Relaxed structures from a DFT study of a Ga vacancy near the interface of pseudomorphic Al0.25Ga0.75N on GaN(0001)

They can include metastable forms and reference structures, such as a clean host or a free molecule. Learned potentials proposed many of the starting structures, and made any amorphous part.

A periodic cell (Al20Ga139N160, charge -1, net moment 2 μB), relaxed in r2SCAN:
319
Lattice="12.7344 0 0 0 11.0283 0 0 0 25.7721" pbc="T T T"
N 9.54 1.845 0.646
N 3.18 1.841 0.654
N 6.362 1.839 0.711
N 12.725 1.832 0.697
N 1.589 4.589 0.701
N 4.773 4.595 0.712
N 7.952 4.595 0.711
N 11.136 4.589 0.698
N 12.731 7.343 0.666
N 3.178 7.353 0.713
N 6.364 7.354 0.668
N 9.548 7.351 0.712
N 1.586 10.101 0.696
N 4.767 10.109 0.714
N 7.96 10.109 0.713
N 11.142 10.096 0.69
Ga 1.577 0.924 1.317
Ga 4.761 0.926 1.344
Ga 7.97 0.927 1.349
Ga 3.177 3.667 1.339
Ga 9.547 3.662 1.34
Ga 12.726 3.653 1.33
Ga 1.581 6.428 1.344
Ga 4.777 6.438 1.342
Ga 7.952 6.436 1.343
Ga 11.143 6.426 1.344
Ga 6.366 9.189 1.344
Ga 12.726 9.182 1.339
Ga 11.126 0.915 1.369
Ga 6.364 3.674 1.353
Ga 3.173 9.193 1.355
Ga 9.557 9.193 1.361
N 1.774 0.816 3.218
N 11.021 0.852 3.229
N -0.001 3.886 3.23
N 4.771 0.926 3.297
N 7.939 0.927 3.298
N 3.188 3.68 3.295
N 6.36 3.678 3.303
N 9.536 3.674 3.292
N 1.593 6.437 3.299
N 4.776 6.437 3.296
N 7.948 6.428 3.297
N 11.133 6.429 3.297
N 3.18 9.186 3.305
N 6.362 9.192 3.297
N 9.543 9.169 3.305
N 12.727 9.175 3.291
Ga 6.367 1.839 3.939
Ga 9.589 1.826 3.93
Ga 4.777 4.6 3.938
Ga 7.955 4.59 3.936
Ga 12.725 7.346 3.938
Ga 3.184 7.353 3.939
Ga 6.367 7.357 3.937
Ga 9.542 7.35 3.937
Ga 4.769 10.115 3.933
Ga 7.966 10.118 3.926
Ga 11.149 10.148 3.925
Ga 3.185 1.862 3.964
Ga 1.615 4.594 3.963
Ga 11.108 4.581 3.958
Ga 1.561 10.093 3.954
N 3.194 1.845 5.902
N 6.367 1.841 5.894
N 9.548 1.842 5.889
N 1.601 4.607 5.902
N 4.776 4.599 5.894
N 7.958 4.597 5.892
N 11.137 4.602 5.899
N -0.001 7.354 5.894
N 3.186 7.356 5.893
N 6.367 7.355 5.892
N 9.548 7.353 5.894
N 1.593 10.107 5.896
N 4.776 10.113 5.89
N 7.958 10.112 5.886
N 11.142 10.109 5.887
N 0.019 1.855 6.018
Ga 1.565 0.941 6.506
Ga 4.777 0.923 6.529
Ga 7.969 0.924 6.518
Ga 11.183 0.945 6.475
Ga 0.003 3.65 6.508
Ga 3.181 3.678 6.536
Ga 6.368 3.678 6.527
Ga 9.554 3.67 6.526
Ga 1.59 6.439 6.53
Ga 4.775 6.436 6.527
Ga 7.96 6.434 6.525
Ga 11.142 6.434 6.527
Ga 3.181 9.198 6.527
Ga 6.37 9.196 6.521
Ga 9.557 9.2 6.517
Ga 12.728 9.2 6.524
N 1.612 0.912 8.497
N 4.781 0.922 8.486
N 7.957 0.922 8.48
N 11.132 0.915 8.482
N 0.001 3.703 8.502
N 3.185 3.681 8.491
N 6.367 3.68 8.487
N 9.55 3.68 8.486
N 1.595 6.442 8.486
N 4.777 6.435 8.484
N 7.958 6.435 8.483
N 11.14 6.441 8.485
N 0.001 9.193 8.484
N 3.188 9.191 8.486
N 6.368 9.193 8.48
N 9.548 9.192 8.482
Ga 0.001 1.841 9.069
Ga 3.184 1.837 9.116
Ga 6.371 1.839 9.114
Ga 9.557 1.836 9.106
Ga 1.59 4.602 9.119
Ga 4.775 4.598 9.118
Ga 7.963 4.597 9.115
Ga 11.144 4.601 9.116
Ga -0.001 7.358 9.113
Ga 3.185 7.355 9.117
Ga 6.368 7.356 9.112
Ga 9.55 7.357 9.113
Ga 1.593 10.115 9.115
Ga 4.778 10.113 9.114
Ga 7.96 10.114 9.11
Ga 11.142 10.12 9.107
N 0.001 1.838 11.059
N 3.188 1.843 11.075
N 6.368 1.838 11.075
N 9.549 1.842 11.069
N 1.598 4.602 11.081
N 4.775 4.6 11.077
N 7.96 4.6 11.075
N 11.137 4.601 11.079
N 0 7.354 11.071
N 3.185 7.353 11.076
N 6.367 7.356 11.069
N 9.55 7.353 11.074
N 1.59 10.109 11.079
N 4.779 10.113 11.075
N 7.957 10.114 11.072
N 11.145 10.111 11.074
Ga 1.589 0.925 11.697
Ga 4.775 0.923 11.709
Ga 7.963 0.923 11.706
Ga 11.146 0.925 11.695
Ga 0 3.674 11.686
Ga 3.185 3.677 11.71
Ga 6.368 3.678 11.697
Ga 9.55 3.676 11.707
Ga 1.59 6.437 11.71
Ga 4.778 6.437 11.709
Ga 7.958 6.437 11.707
Ga 11.143 6.437 11.708
Ga -0.001 9.191 11.707
Ga 3.184 9.194 11.698
Ga 6.368 9.192 11.707
Ga 9.552 9.194 11.695
N -0.001 3.678 13.643
N 6.367 3.678 13.648
N 3.184 9.192 13.649
N 9.549 9.192 13.646
N 1.622 0.939 13.667
N 4.745 0.938 13.672
N 7.989 0.938 13.671
N 11.111 0.939 13.666
N 3.184 3.643 13.673
N 9.549 3.642 13.671
N 1.56 6.454 13.673
N 4.806 6.453 13.672
N 7.927 6.453 13.671
N 11.173 6.454 13.672
N -0.001 9.156 13.671
N 6.367 9.156 13.671
Ga -0.001 1.84 14.278
Al 3.182 1.839 14.269
Ga 6.367 1.84 14.283
Al 9.552 1.839 14.268
Ga 1.59 4.596 14.281
Ga 4.775 4.597 14.284
Ga 7.959 4.597 14.283
Ga 11.143 4.596 14.28
Al -0.001 7.355 14.271
Ga 3.183 7.355 14.284
Al 6.367 7.354 14.271
Ga 9.55 7.355 14.283
Ga 1.591 10.113 14.28
Ga 4.775 10.111 14.284
Ga 7.959 10.111 14.283
Ga 11.142 10.113 14.28
N 3.183 1.839 16.165
N 9.55 1.839 16.164
N -0.001 1.875 16.238
N 6.366 1.875 16.241
N 1.56 4.578 16.24
N 4.806 4.579 16.242
N 7.926 4.579 16.241
N 11.172 4.578 16.239
N -0.001 7.353 16.166
N 3.183 7.389 16.242
N 6.366 7.354 16.166
N 9.549 7.389 16.241
N 1.622 10.093 16.24
N 4.744 10.092 16.242
N 7.989 10.092 16.241
N 11.11 10.092 16.239
Ga 1.596 0.924 16.842
Ga 4.768 0.924 16.844
Ga 7.964 0.924 16.843
Ga 11.136 0.924 16.841
Ga 3.182 3.67 16.843
Al 6.366 3.677 16.84
Ga 9.55 3.67 16.842
Al 12.733 3.677 16.838
Ga 1.585 6.437 16.843
Ga 4.78 6.438 16.845
Ga 7.952 6.438 16.844
Ga 11.147 6.437 16.842
Al 3.182 9.191 16.84
Ga 6.366 9.184 16.845
Al 9.55 9.191 16.839
Ga 12.733 9.185 16.842
N 6.365 3.676 18.731
N 12.732 3.677 18.729
N 3.182 9.19 18.731
N 9.548 9.19 18.73
N 1.623 0.939 18.799
N 4.74 0.938 18.8
N 7.99 0.938 18.799
N 11.107 0.938 18.798
N 3.182 3.638 18.8
N 9.548 3.638 18.799
N 1.557 6.452 18.8
N 4.807 6.453 18.802
N 7.923 6.453 18.801
N 11.173 6.453 18.799
N 6.365 9.152 18.801
N 12.732 9.152 18.799
Al 3.182 1.838 19.404
Ga 6.365 1.845 19.407
Al 9.549 1.838 19.403
Ga 12.732 1.845 19.404
Ga 1.584 4.592 19.405
Ga 4.779 4.592 19.407
Ga 7.951 4.592 19.407
Ga 11.146 4.592 19.405
Ga 3.182 7.359 19.407
Al 6.365 7.353 19.407
Ga 9.549 7.359 19.406
Al 12.732 7.352 19.403
Ga 1.596 10.106 19.405
Ga 4.768 10.106 19.407
Ga 7.963 10.106 19.406
Ga 11.134 10.106 19.404
N 3.182 1.838 21.291
N 9.547 1.838 21.289
N 6.365 7.353 21.295
N 12.732 7.35 21.289
N 6.364 1.877 21.362
N 12.732 1.876 21.359
N 1.556 4.576 21.361
N 4.806 4.577 21.363
N 7.922 4.577 21.361
N 11.173 4.576 21.36
N 3.182 7.39 21.363
N 9.548 7.389 21.361
N 1.623 10.089 21.36
N 4.74 10.089 21.363
N 7.989 10.09 21.361
N 11.106 10.088 21.359
Ga 1.596 0.922 21.968
Ga 4.767 0.922 21.971
Ga 7.962 0.922 21.97
Ga 11.132 0.921 21.966
Ga 3.181 3.668 21.968
Al 6.364 3.676 21.972
Ga 9.547 3.668 21.967
Al 12.731 3.676 21.968
Ga 1.582 6.437 21.97
Ga 4.78 6.437 21.974
Ga 7.95 6.437 21.973
Ga 11.146 6.437 21.97
Al 3.182 9.189 21.971
Ga 6.365 9.183 21.974
Al 9.547 9.189 21.97
Ga 12.731 9.18 21.967
N 1.623 0.937 23.919
N 4.738 0.938 23.923
N 7.988 0.937 23.92
N 11.102 0.936 23.915
N 3.182 3.636 23.919
N 9.545 3.636 23.916
N 6.363 3.675 23.862
N 12.73 3.675 23.856
N 1.554 6.452 23.923
N 4.807 6.453 23.927
N 7.92 6.453 23.926
N 11.174 6.453 23.922
N 12.732 9.144 23.916
N 3.183 9.188 23.86
N 6.364 9.15 23.928
N 9.545 9.188 23.857
Al 3.181 1.838 24.535
Ga 6.365 1.841 24.537
Al 9.546 1.838 24.537
Ga 12.727 1.839 24.524
Ga 1.585 4.591 24.528
Ga 4.776 4.592 24.535
Ga 7.952 4.591 24.535
Ga 11.14 4.591 24.527
Al 12.73 7.35 24.543
Ga 3.179 7.356 24.536
Al 6.365 7.353 24.544
Ga 9.548 7.357 24.537
Ga 1.59 10.102 24.526
Ga 4.768 10.107 24.537
Ga 7.962 10.107 24.538
Ga 11.136 10.103 24.529

A periodic cell (Al20Ga139N160, charge +2, net moment 1 μB), relaxed in r2SCAN:
319
Lattice="12.7344 0 0 0 11.0283 0 0 0 25.7721" pbc="T T T"
N 0.038 1.796 0.714
N 3.2 1.818 0.652
N 6.382 1.82 0.71
N 9.546 1.832 0.663
N 4.776 4.572 0.713
N 7.96 4.577 0.711
N 0.007 7.314 0.673
N 3.177 7.311 0.717
N 6.368 7.336 0.665
N 9.562 7.324 0.717
N 1.602 10.068 0.69
N 4.775 10.084 0.708
N 7.97 10.09 0.711
N 11.148 10.054 0.709
N 1.553 4.526 0.776
N 11.177 4.543 0.767
Ga 11.158 0.888 0.888
Ga 4.774 0.899 1.329
Ga 7.96 0.897 1.319
Ga 3.191 3.634 1.342
Ga 6.363 3.657 1.338
Ga 9.547 3.674 1.325
Ga 1.59 6.385 1.345
Ga 4.782 6.412 1.334
Ga 7.947 6.423 1.32
Ga 11.161 6.407 1.336
Ga 0.036 9.146 1.308
Ga 3.189 9.154 1.346
Ga 6.363 9.167 1.328
Ga 9.541 9.158 1.324
Ga 1.646 0.868 1.385
Ga 12.727 3.568 1.441
N 1.724 0.837 3.248
N 4.827 0.902 3.282
N 8.026 0.915 3.285
N 3.196 3.651 3.297
N 6.376 3.666 3.296
N 9.542 3.708 3.287
N 1.582 6.345 3.307
N 4.789 6.413 3.292
N 7.953 6.445 3.283
N 11.156 6.417 3.301
N 0.034 9.149 3.271
N 3.2 9.127 3.296
N 6.388 9.19 3.287
N 9.562 9.192 3.287
N 12.673 3.465 3.564
Ga 3.181 1.8 3.9
Ga 6.356 1.837 3.935
Ga 4.775 4.583 3.935
Ga 7.915 4.633 3.94
Ga 0.04 7.291 3.949
Ga 3.189 7.312 3.934
Ga 9.537 7.314 3.938
Ga 6.354 7.361 3.936
Ga 1.629 10.132 3.902
Ga 4.772 10.096 3.915
Ga 7.958 10.107 3.946
Ga 9.364 2.008 4.042
Ga 1.626 4.512 4
Ga 11.101 4.616 3.995
Ga 11.185 9.779 4.026
N 12.3 2.212 4.213
N 12.64 2.046 5.609
N 3.196 1.875 5.861
N 6.371 1.858 5.882
N 9.526 1.88 5.906
N 1.61 4.636 5.924
N 4.779 4.615 5.886
N 7.954 4.624 5.886
N 11.109 4.662 5.919
N -0.001 7.383 5.891
N 3.185 7.375 5.885
N 6.365 7.373 5.884
N 9.546 7.395 5.882
N 1.582 10.14 5.861
N 4.775 10.129 5.871
N 7.955 10.135 5.885
N 11.151 10.154 5.865
Ga 1.598 0.967 6.398
Ga 4.77 0.934 6.519
Ga 11.143 0.982 6.464
Ga 3.199 3.696 6.542
Ga 6.361 3.698 6.538
Ga 12.727 3.796 6.54
Ga 1.607 6.474 6.548
Ga 4.774 6.452 6.533
Ga 7.948 6.465 6.54
Ga 0.034 9.217 6.543
Ga 3.187 9.218 6.517
Ga 6.353 9.207 6.53
Ga 7.928 0.927 6.558
Ga 9.535 3.74 6.575
Ga 11.133 6.495 6.556
Ga 9.524 9.221 6.55
N 1.558 0.967 8.376
N 11.152 0.958 8.407
N 4.769 0.942 8.466
N 7.955 0.942 8.486
N 3.183 3.703 8.48
N 6.365 3.7 8.482
N 9.544 3.705 8.496
N 12.726 3.708 8.466
N 1.587 6.464 8.487
N 4.771 6.458 8.479
N 7.959 6.46 8.481
N 11.139 6.468 8.491
N 3.176 9.221 8.467
N 6.365 9.214 8.474
N 9.551 9.223 8.48
N 12.728 9.22 8.47
Ga 3.167 1.859 9.091
Ga 6.355 1.862 9.129
Ga 9.552 1.861 9.115
Ga 12.732 1.869 9.106
Ga 1.596 4.624 9.124
Ga 4.772 4.621 9.13
Ga 7.948 4.624 9.139
Ga 11.136 4.629 9.136
Ga 0 7.382 9.134
Ga 3.182 7.382 9.126
Ga 6.361 7.376 9.126
Ga 9.546 7.379 9.138
Ga 4.771 10.134 9.119
Ga 7.948 10.132 9.134
Ga 11.145 10.148 9.109
Ga 1.587 10.157 9.09
N 3.173 1.852 11.042
N 12.73 1.856 11.05
N 1.586 10.141 11.043
N 6.363 1.854 11.073
N 9.553 1.854 11.056
N 1.589 4.616 11.068
N 4.77 4.615 11.075
N 7.958 4.616 11.08
N 11.139 4.618 11.075
N 3.181 7.371 11.071
N 6.365 7.371 11.069
N 9.548 7.372 11.078
N 12.732 7.377 11.071
N 4.775 10.129 11.066
N 7.954 10.129 11.075
N 11.142 10.139 11.055
Ga 1.589 0.94 11.71
Ga 4.765 0.938 11.71
Ga 7.958 0.939 11.717
Ga 11.141 0.941 11.717
Ga 3.179 3.688 11.71
Ga 6.362 3.694 11.712
Ga 9.549 3.691 11.719
Ga 12.733 3.694 11.705
Ga 1.589 6.454 11.718
Ga 4.773 6.453 11.72
Ga 7.954 6.454 11.725
Ga 11.142 6.456 11.724
Ga 0 9.216 11.708
Ga 3.177 9.214 11.697
Ga 6.362 9.206 11.72
Ga 9.551 9.213 11.708
N 12.732 3.685 13.645
N 3.178 9.204 13.641
N 9.552 9.204 13.648
N 1.619 0.949 13.664
N 4.74 0.949 13.665
N 7.99 0.949 13.67
N 11.111 0.949 13.668
N 3.181 3.649 13.665
N 9.55 3.65 13.671
N 6.365 3.687 13.651
N 1.559 6.462 13.671
N 4.804 6.463 13.672
N 7.927 6.463 13.676
N 11.172 6.462 13.675
N 6.365 9.166 13.673
N 12.733 9.169 13.664
Ga -0.001 1.849 14.293
Al 3.181 1.848 14.276
Ga 6.364 1.848 14.29
Al 9.55 1.848 14.281
Ga 1.59 4.604 14.29
Ga 4.772 4.605 14.29
Ga 7.958 4.605 14.294
Ga 11.142 4.604 14.293
Al 0 7.365 14.277
Ga 3.182 7.365 14.289
Al 6.365 7.362 14.281
Ga 9.55 7.365 14.294
Ga 1.59 10.121 14.29
Ga 4.771 10.12 14.288
Ga 7.958 10.12 14.293
Ga 11.143 10.121 14.293
N 3.182 1.841 16.169
N 9.552 1.841 16.174
N -0.001 1.876 16.247
N 6.367 1.875 16.245
N 1.56 4.58 16.244
N 4.805 4.58 16.244
N 7.929 4.58 16.248
N 11.174 4.58 16.248
N 0 7.357 16.17
N 3.183 7.391 16.243
N 6.367 7.355 16.173
N 9.551 7.392 16.249
N 1.621 10.095 16.246
N 4.743 10.094 16.243
N 7.991 10.095 16.248
N 11.112 10.095 16.248
Ga 4.768 0.924 16.847
Al 0 3.678 16.847
Ga 3.183 3.671 16.848
Al 6.366 3.678 16.845
Ga 1.586 6.439 16.847
Ga 4.78 6.439 16.849
Ga 11.15 6.439 16.849
Al 3.183 9.192 16.843
Ga 6.366 9.186 16.848
Al 9.551 9.193 16.848
Ga 1.598 0.925 16.851
Ga 7.965 0.925 16.851
Ga 11.136 0.925 16.854
Ga 9.551 3.671 16.853
Ga 7.953 6.439 16.85
Ga 0 9.185 16.852
N 0.001 3.669 18.742
N 6.367 3.672 18.739
N 3.185 9.183 18.737
N 9.553 9.185 18.744
N 1.625 0.933 18.811
N 4.743 0.933 18.806
N 7.995 0.934 18.813
N 11.111 0.933 18.816
N 3.184 3.633 18.806
N 9.552 3.632 18.814
N 1.56 6.446 18.806
N 4.808 6.447 18.808
N 7.928 6.447 18.81
N 11.177 6.446 18.809
N 0 9.145 18.814
N 6.368 9.147 18.806
Ga 0.002 1.839 19.411
Al 3.187 1.834 19.405
Ga 6.367 1.84 19.404
Al 9.553 1.832 19.414
Ga 1.589 4.586 19.406
Ga 4.78 4.586 19.408
Ga 7.953 4.586 19.407
Ga 11.15 4.587 19.407
Al 0.002 7.342 19.409
Al 6.367 7.346 19.406
Ga 9.553 7.35 19.407
Ga 3.184 7.351 19.407
Ga 1.601 10.098 19.404
Ga 4.771 10.1 19.404
Ga 7.964 10.1 19.404
Ga 11.139 10.1 19.412
N 3.189 1.828 21.299
N 9.557 1.826 21.317
N 0.004 7.331 21.306
N 6.368 7.339 21.3
N 0.002 1.861 21.385
N 6.369 1.864 21.368
N 1.561 4.561 21.37
N 4.808 4.562 21.372
N 7.928 4.563 21.373
N 11.179 4.563 21.373
N 3.183 7.372 21.371
N 9.555 7.372 21.374
N 1.63 10.074 21.368
N 4.744 10.077 21.367
N 7.993 10.076 21.37
N 11.113 10.078 21.386
Ga 1.611 0.904 21.955
Ga 4.772 0.908 21.962
Ga 7.96 0.907 21.956
Ga 11.142 0.909 21.969
Al 0.005 3.668 21.966
Ga 3.184 3.658 21.972
Al 6.366 3.663 21.967
Ga 9.554 3.667 21.964
Ga 1.592 6.415 21.974
Ga 4.782 6.422 21.967
Ga 7.951 6.424 21.964
Ga 11.152 6.419 21.973
Ga 0.012 9.161 21.955
Al 3.189 9.171 21.965
Ga 6.365 9.169 21.963
Al 9.547 9.17 21.96
N 1.645 0.912 23.919
N 4.747 0.917 23.924
N 7.991 0.919 23.925
N 3.179 3.619 23.939
N 9.557 3.632 23.939
N 0.005 3.661 23.87
N 6.367 3.658 23.867
N 1.562 6.416 23.945
N 4.813 6.433 23.93
N 7.924 6.436 23.931
N 11.182 6.422 23.947
N 0.013 9.113 23.924
N 6.37 9.132 23.928
N 3.191 9.162 23.862
N 9.545 9.159 23.864
N 11.117 0.917 23.985
Ga 0.056 1.838 24.484
Al 3.198 1.818 24.535
Ga 6.362 1.825 24.52
Al 9.524 1.839 24.49
Ga 4.777 4.576 24.526
Ga 7.948 4.581 24.519
Ga 11.162 4.566 24.549
Al 0.011 7.316 24.539
Ga 3.187 7.33 24.53
Al 6.364 7.335 24.532
Ga 9.551 7.322 24.522
Ga 11.147 10.038 24.464
Ga 1.611 10.079 24.518
Ga 4.773 10.086 24.522
Ga 7.957 10.086 24.516
Ga 1.587 4.563 24.558

A periodic cell (Al20Ga139N160, charge +2, net moment 1 μB), relaxed in r2SCAN:
319
Lattice="12.7344 0 0 0 11.0283 0 0 0 25.7721" pbc="T T T"
N 0.001 1.837 0.718
N 3.188 1.842 0.653
N 6.367 1.841 0.709
N 9.547 1.843 0.655
N 1.595 4.593 0.699
N 4.777 4.595 0.709
N 7.955 4.595 0.709
N 11.137 4.594 0.698
N -0.001 7.347 0.665
N 3.183 7.352 0.709
N 6.366 7.354 0.665
N 9.549 7.354 0.709
N 1.591 10.098 0.697
N 4.772 10.109 0.71
N 7.961 10.11 0.711
N 11.143 10.101 0.7
Ga 1.601 0.917 1.285
Ga 4.772 0.922 1.325
Ga 7.963 0.923 1.326
Ga 11.136 0.92 1.287
Ga 3.186 3.671 1.324
Ga 6.367 3.677 1.34
Ga 9.547 3.672 1.324
Ga 12.733 3.677 1.3
Ga 1.588 6.433 1.326
Ga 4.782 6.436 1.329
Ga 7.952 6.437 1.329
Ga 11.145 6.434 1.326
Ga 0 9.179 1.324
Ga 3.184 9.187 1.337
Ga 6.367 9.185 1.33
Ga 9.55 9.189 1.338
N 1.798 0.797 3.212
N 10.945 0.808 3.218
N 12.73 3.907 3.223
N 4.78 0.919 3.289
N 7.955 0.921 3.289
N 3.192 3.677 3.29
N 6.366 3.677 3.297
N 9.539 3.679 3.29
N 1.594 6.436 3.29
N 4.78 6.435 3.289
N 7.952 6.437 3.289
N 11.136 6.44 3.29
N -0.001 9.174 3.29
N 3.188 9.182 3.296
N 6.367 9.191 3.29
N 9.546 9.188 3.297
Ga 6.366 1.844 3.932
Ga 4.784 4.602 3.931
Ga 7.946 4.604 3.931
Ga 3.193 7.346 3.932
Ga 9.538 7.35 3.932
Ga 12.733 7.337 3.935
Ga 6.366 7.356 3.933
Ga 4.778 10.109 3.929
Ga 7.954 10.111 3.929
Ga 3.217 1.867 3.955
Ga 9.515 1.87 3.956
Ga 1.636 4.606 3.953
Ga 11.093 4.61 3.952
Ga 1.582 10.059 3.951
Ga 11.153 10.063 3.953
N 3.191 1.842 5.893
N 6.366 1.84 5.885
N 9.541 1.843 5.894
N 1.6 4.599 5.893
N 4.774 4.594 5.886
N 7.958 4.595 5.887
N 11.132 4.6 5.892
N -0.001 7.35 5.889
N 3.186 7.349 5.886
N 6.366 7.352 5.887
N 9.546 7.351 5.885
N 1.591 10.097 5.891
N 4.775 10.11 5.885
N 7.958 10.111 5.885
N 11.142 10.098 5.893
N 12.731 1.836 6.136
Ga 1.635 0.891 6.532
Ga 4.785 0.915 6.531
Ga 7.948 0.915 6.532
Ga 11.097 0.892 6.536
Ga 3.189 3.679 6.541
Ga 6.367 3.677 6.53
Ga 9.543 3.68 6.542
Ga 12.733 3.727 6.534
Ga 1.596 6.441 6.533
Ga 4.778 6.431 6.529
Ga 7.955 6.432 6.529
Ga 11.137 6.442 6.533
Ga 0 9.183 6.541
Ga 3.194 9.182 6.531
Ga 6.367 9.188 6.526
Ga 9.54 9.183 6.532
N 1.596 0.913 8.486
N 4.775 0.918 8.48
N 7.955 0.918 8.48
N 11.133 0.913 8.488
N 3.183 3.676 8.486
N 6.365 3.675 8.482
N 9.547 3.676 8.486
N 12.732 3.683 8.489
N 1.591 6.433 8.481
N 4.774 6.432 8.48
N 7.957 6.432 8.48
N 11.139 6.434 8.481
N 3.183 9.188 8.482
N 6.365 9.19 8.478
N 9.547 9.189 8.482
N 12.732 9.188 8.486
Ga 3.188 1.838 9.127
Ga 6.364 1.837 9.126
Ga 9.541 1.839 9.127
Ga 12.732 1.835 9.119
Ga 1.596 4.599 9.129
Ga 4.775 4.596 9.126
Ga 7.954 4.597 9.126
Ga 11.133 4.599 9.13
Ga 3.184 7.349 9.125
Ga 9.545 7.35 9.126
Ga 12.732 7.349 9.126
Ga 6.365 7.352 9.121
Ga 1.591 10.102 9.129
Ga 4.776 10.108 9.124
Ga 7.954 10.108 9.124
Ga 11.139 10.102 9.13
N 3.183 1.837 11.071
N 6.366 1.835 11.075
N 9.549 1.838 11.072
N 12.733 1.835 11.07
N 1.593 4.596 11.076
N 4.772 4.596 11.076
N 7.959 4.596 11.075
N 11.138 4.596 11.077
N 3.183 7.349 11.075
N 9.549 7.349 11.075
N -0.001 7.351 11.071
N 6.366 7.352 11.068
N 1.589 10.109 11.076
N 4.777 10.11 11.074
N 7.955 10.11 11.074
N 11.143 10.109 11.077
Ga 1.593 0.919 11.719
Ga 4.775 0.918 11.721
Ga 7.959 0.918 11.721
Ga 11.141 0.919 11.72
Ga 0 3.674 11.709
Ga 3.184 3.674 11.721
Ga 6.367 3.675 11.71
Ga 9.55 3.674 11.721
Ga 1.591 6.434 11.722
Ga 4.778 6.434 11.72
Ga 7.957 6.434 11.72
Ga 11.144 6.434 11.722
Ga 0 9.187 11.721
Ga 3.185 9.189 11.709
Ga 6.367 9.187 11.719
Ga 9.549 9.189 11.71
N 12.732 3.675 13.649
N 1.62 0.937 13.672
N 4.743 0.936 13.673
N 7.988 0.936 13.673
N 11.11 0.937 13.672
N 3.181 3.64 13.674
N 9.549 3.64 13.674
N 6.365 3.676 13.651
N 1.559 6.45 13.674
N 4.804 6.451 13.673
N 7.926 6.451 13.673
N 11.171 6.451 13.674
N 3.182 9.19 13.65
N 6.365 9.154 13.673
N 9.549 9.19 13.65
N 12.732 9.154 13.674
Al 3.181 1.837 14.281
Ga 6.364 1.838 14.295
Al 9.549 1.837 14.281
Ga 12.732 1.837 14.295
Ga 1.589 4.594 14.294
Ga 4.773 4.595 14.294
Ga 7.956 4.595 14.294
Ga 11.14 4.594 14.294
Ga 3.181 7.352 14.295
Al 6.365 7.352 14.281
Ga 9.548 7.352 14.295
Al 12.732 7.352 14.282
Ga 1.59 10.109 14.294
Ga 4.773 10.108 14.294
Ga 7.956 10.108 14.294
Ga 11.14 10.109 14.294
N 3.182 1.837 16.172
N 9.55 1.838 16.172
N 6.366 1.873 16.246
N 12.733 1.873 16.246
N 1.56 4.577 16.246
N 4.805 4.577 16.246
N 7.927 4.577 16.246
N 11.172 4.577 16.246
N -0.001 7.352 16.172
N 3.182 7.387 16.246
N 6.366 7.352 16.171
N 9.549 7.387 16.246
N 1.621 10.091 16.246
N 4.743 10.091 16.246
N 7.988 10.091 16.246
N 11.11 10.091 16.246
Al -0.001 3.675 16.848
Al 6.366 3.675 16.847
Al 3.183 9.19 16.847
Al 9.55 9.19 16.847
Ga 1.597 0.922 16.852
Ga 4.769 0.922 16.852
Ga 7.964 0.922 16.852
Ga 11.136 0.922 16.852
Ga 3.183 3.668 16.852
Ga 9.55 3.668 16.852
Ga 1.585 6.436 16.852
Ga 4.781 6.436 16.852
Ga 7.952 6.436 16.852
Ga 11.148 6.436 16.851
Ga -0.001 9.183 16.852
Ga 6.367 9.182 16.852
N 6.365 3.676 18.737
N 12.732 3.676 18.738
N 3.182 9.19 18.738
N 9.549 9.19 18.738
N 1.623 0.938 18.807
N 4.741 0.937 18.806
N 7.99 0.938 18.806
N 11.108 0.938 18.807
N 3.182 3.638 18.807
N 9.549 3.638 18.807
N 1.557 6.451 18.806
N 4.807 6.452 18.806
N 7.924 6.452 18.806
N 11.173 6.452 18.806
N 6.365 9.152 18.806
N 12.732 9.152 18.807
Al 3.182 1.837 19.408
Ga 6.365 1.844 19.409
Al 9.549 1.837 19.408
Ga 12.732 1.844 19.41
Ga 1.584 4.591 19.409
Ga 4.779 4.592 19.409
Ga 7.951 4.592 19.409
Ga 11.146 4.592 19.409
Ga 3.182 7.358 19.409
Al 6.365 7.352 19.409
Ga 9.548 7.358 19.409
Al 12.732 7.351 19.407
Ga 1.596 10.105 19.409
Ga 4.768 10.105 19.409
Ga 7.962 10.105 19.409
Ga 11.134 10.105 19.409
N 3.183 1.837 21.299
N 9.55 1.837 21.299
N -0.001 7.351 21.296
N 6.366 7.352 21.299
N -0.001 1.875 21.37
N 6.366 1.876 21.367
N 1.558 4.576 21.368
N 4.808 4.577 21.367
N 7.924 4.577 21.366
N 11.174 4.576 21.368
N 3.183 7.389 21.367
N 9.549 7.389 21.367
N 1.624 10.09 21.368
N 4.742 10.09 21.367
N 7.99 10.09 21.367
N 11.108 10.09 21.368
Ga 1.598 0.921 21.965
Ga 4.77 0.921 21.966
Ga 7.963 0.921 21.966
Ga 11.135 0.922 21.965
Al -0.001 3.676 21.967
Ga 3.185 3.669 21.963
Al 6.366 3.676 21.968
Ga 9.548 3.669 21.963
Ga 1.585 6.437 21.965
Ga 4.782 6.436 21.968
Ga 7.952 6.436 21.968
Ga 11.147 6.437 21.965
Ga -0.001 9.181 21.963
Al 3.185 9.188 21.967
Ga 6.367 9.182 21.968
Al 9.548 9.189 21.967
N 1.625 0.938 23.929
N 4.741 0.937 23.925
N 7.991 0.938 23.925
N 11.107 0.938 23.93
N 3.185 3.637 23.922
N 9.546 3.637 23.922
N 6.365 3.676 23.864
N 12.732 3.676 23.866
N 1.556 6.454 23.925
N 4.809 6.453 23.927
N 7.922 6.453 23.928
N 11.175 6.454 23.925
N 12.732 9.146 23.922
N 3.185 9.188 23.862
N 6.366 9.15 23.928
N 9.547 9.189 23.863
Ga -0.001 1.841 24.508
Al 3.187 1.84 24.523
Ga 6.365 1.842 24.523
Al 9.544 1.84 24.524
Ga 1.592 4.595 24.514
Ga 4.779 4.593 24.523
Ga 7.952 4.594 24.523
Ga 11.138 4.595 24.513
Al 12.733 7.349 24.532
Ga 3.183 7.355 24.523
Al 6.365 7.352 24.534
Ga 9.547 7.355 24.523
Ga 1.594 10.099 24.513
Ga 4.771 10.106 24.524
Ga 7.96 10.107 24.524
Ga 11.137 10.1 24.514
